First-principles data

| compound | case | theory | remark | shortest bond length Ta-N [Å] | longest bond length Ta-N [Å] | bond length Ta-C (to the adsorbate) [Å] |
|---|---|---|---|---|---|---|
| bare, distorted (100) surface of cubic TaN | surface Ta atom (bonded to 5 N, and to C of the adsorbate; 0.6 Å below the adsorbate-free surface's top heavy atom; one of 2 alike) beside intact adsorbed CoCp2, surface coverage 0.65 nm⁻² | r2SCAN+rVV10 | the thin slab distorts; the surface is metastable, as it has a lower form; partly dissociated, with a bond stretched by over 18% | 2.19 | 2.29 | 2.36 |